DFT results

Li4Cd2SiGeO8 (#6) was studied in r²SCAN+D3(BJ) (remark: doubtful: it includes the strain energy of another functional's geometry), where its energy of mixing from Li2CdGeO4 and Li2CdSiO4 in the Pmn21 structure equals 1.763 meV/atom.

MoCoSi (F-43m) was studied in optB86b-vdW, where its density of states within about 0.2 eV of the Fermi level equals 1.347 states/eV per atom, its mean Fermi velocity equals 1.853 10⁵ m/s, its spin polarisation near the Fermi level equals 35.02 % and its largest spin moment on one atom equals 0.357 μB.